DFT results

HSE06 (our DFT code, on a learned potential's structure, coarse mesh) predicts that a Σ3(112) tungsten boundary with H inserted in cavity 1 and its roomy-site atom replaced by Si has an E_seg per defect of -0.33 eV and a grain boundary energy of 0.0300 J/m². r²SCAN predicts that a Σ5(310) grain boundary in Mo with S at interstitial site 3 (2-fold supercell) has an E_seg per defect of -2.85 eV, a grain boundary energy of 0.39 J/m², an excess volume per unit grain boundary area of 0.561 angstrom and a specific GB resistivity γ of 0.896 fΩ m². LDA (VASP, on a learned potential's structure) predicts that a Σ13(510) tungsten grain boundary in a 2-fold simulation cell, decorated with sulfur interstitially in void 3 and substitutionally at the compressed site has an E_seg per defect of -1.55 eV and a grain boundary energy of 1.38 J/m². r2SCAN (our DFT code, on a learned potential's structure, mesh ang: 32) gives the S-doped Cu Σ9(114) grain boundary (small-volume substitutional site) an E_seg per defect of -0.0900 eV. PET-MAD (a learned potential) predicts that a Σ13(134) W grain boundary with H at interstitial site 2 has an E_seg per defect of -1.07 eV, a grain boundary energy of 1.63 J/m² and an excess volume per unit grain boundary area of 0.339 angstrom. LDA (VASP, on a learned potential's structure, mesh ang: 32) predicts that a (20-21) grain boundary in Ru with S for its tight atom has an E_seg per defect of -0.93 eV and a grain boundary energy of 0.48 J/m². r2SCAN (our DFT code, on a learned potential's structure, mesh ang: 45) gives a Σ17(530) grain boundary in Mo, second form, with its roomy atom taken out and its tight atom taken out an E_seg per defect of -3.20 eV and a grain boundary energy of 2.088 J/m². r2SCAN (our DFT code, on a learned potential's structure, mesh ang: 32) gives a (10-11) grain boundary in Ru with O in hole 1, in a 2-fold cell an E_seg per defect of -0.73 eV. r2SCAN (VASP, on a learned potential's structure, cutoff ev: 450, mesh ang: 32, semicore: True) gives the Mo Σ11(332) GB with O substituted at its most open site and S at its most compressed site an E_seg per defect of -1.66 eV. r2SCAN (our DFT code, on a learned potential's structure, mesh ang: 24) gives a Σ11(113) grain boundary in Ir with H in hole 1 an E_seg per defect of -0.37 eV and a grain boundary energy of 0.11 J/m². HSE06 (VASP, on a learned potential's structure, coarse mesh) gives a Σ11(113) grain boundary in Mo with C in hole 2 an E_seg per defect of -2.21 eV and a grain boundary energy of 1.31 J/m². r2SCAN (our DFT code, on a learned potential's structure, mesh ang: 32) gives a Σ11(113) GB in Rh with substitutional C at the compressed site an E_seg per defect of 0.59 eV and a grain boundary energy of 1.27 J/m². PET-MAD (a learned potential) gives a (10-14) grain boundary in Ru, second form, with C in hole 1 an E_seg per defect of -1.43 eV and an excess volume per unit grain boundary area of 0.313 angstrom. r2SCAN (our DFT code, on a learned potential's structure, mesh ang: 24) predicts that the Cl-decorated W Σ9(114) grain boundary (GB variant 2, interstitial site 2 plus the roomy substitutional site) has an E_seg per defect of -2.69 eV. PET-MAD (a learned potential) predicts that the Cu Σ11(113) GB in a 3× cell co-doped with C (interstitial site 1 plus loose substitutional site) and S (tight substitutional site) has an E_seg per defect of -0.61 eV and an excess volume per unit grain boundary area of 1.08 angstrom. PET-MAD (a learned potential) predicts that a (10-12) grain boundary in Ru with its roomy atom taken out has an E_seg per defect of 0.12 eV and an excess volume per unit grain boundary area of 0.868 angstrom. r2SCAN (our DFT code, on a learned potential's structure, mesh ang: 32) predicts that the O-doped Mo Σ9(114) grain boundary (small-volume substitutional site) has an E_seg per defect of -1.95 eV. LDA (VASP, on a learned potential's structure, mesh ang: 32) gives a Σ3(112) grain boundary in Ir with P at interstitial site 2 and C at interstitial site 3 an E_seg per defect of -1.41 eV. r2SCAN (VASP, on a learned potential's structure, cutoff ev: 450, mesh ang: 32) predicts that the Σ3(112) copper grain boundary with sulfur in interstice 1 and oxygen replacing the host atom at the tight site has an E_seg per defect of -0.7 eV. r²SCAN gives a Σ3 (110) twist boundary in tungsten with oxygen replacing the host atom at the compressed site an E_seg per defect of -1.49 eV, a grain boundary energy of -0.26 J/m², an excess volume per unit grain boundary area of 0.699 angstrom and a specific GB resistivity γ of 1.720 fΩ m². r²SCAN gives a Σ7(123) W GB whose interstitial site 1 is occupied by N an E_seg per defect of -2.52 eV, a grain boundary energy of 0.38 J/m², an excess volume per unit grain boundary area of 0.412 angstrom and a specific GB resistivity γ of 1.699 fΩ m². r2SCAN (our DFT code, on a learned potential's structure, mesh ang: 32) predicts that a Σ19(331) grain boundary in Rh with N in hole 1 has an E_seg per defect of -0.94 eV and a grain boundary energy of 0.32 J/m². r²SCAN predicts that a Σ19(331) grain boundary in Rh, second form, with O for its tight atom has an E_seg per defect of -1.35 eV, a grain boundary energy of 0.0300 J/m² and an excess volume per unit grain boundary area of 0.710 angstrom. r²SCAN gives a Σ3(111) tungsten grain boundary with carbon segregated to interstitial site 1 an E_seg per defect of -2.68 eV, a grain boundary energy of 0.15 J/m² and an excess volume per unit grain boundary area of 0.428 angstrom. r²SCAN gives a Σ5(310) grain boundary in iridium with silicon segregated to interstitial site 1 an E_seg per defect of -1.09 eV and an excess volume per unit grain boundary area of 0.790 angstrom. r2SCAN (VASP, on a learned potential's structure, grain ang: 13.5, mesh ang: 32, relaxed ang: 10) gives a Σ3 (110) twist grain boundary in Cu with a vacancy at the loose site an E_seg per defect of -0.118 eV and a grain boundary energy of 1.46 J/m². r2SCAN (VASP, on a learned potential's structure, coarse mesh) gives a Σ7(123) grain boundary in Rh with H at interstitial site 1, S at interstitial site 3, substitutional H at the loose site and substitutional P at the tight site an E_seg per defect of -0.91 eV. r2SCAN (our DFT code, on a learned potential's structure, grain ang: 16, mesh ang: 40, relaxed ang: 10) predicts that a Σ3(112) GB in W with Si segregated to the large-volume substitutional site has an E_seg per defect of -0.37 eV and a grain boundary energy of 0.37 J/m². r²SCAN gives a Σ3(112) GB in Cu with P segregated to the large-volume substitutional site an E_seg per defect of -0.0900 eV and an excess volume per unit grain boundary area of 0.929 angstrom. HSE06 (our DFT code, on a learned potential's structure, mesh ang: 32) predicts that a Σ3(111) grain boundary in Cu with O for its tight atom, in a 7-fold cell has an E_seg per defect of 0.26 eV and a grain boundary energy of 0.13 J/m². r²SCAN gives the Σ5(310) GB of Mo co-doped with O and C at interstitial positions 1 and 3, respectively, with another C replacing Mo at the compressed site an E_seg per defect of -1.78 eV, an excess volume per unit grain boundary area of 1.31 angstrom and a specific GB resistivity γ of 2.623 fΩ m². r²SCAN predicts that a Σ11(113) grain boundary in Rh with S for its roomy atom has an E_seg per defect of -1.00 eV, a grain boundary energy of -0.83 J/m², an excess volume per unit grain boundary area of 1.20 angstrom and a specific GB resistivity γ of 0.542 fΩ m².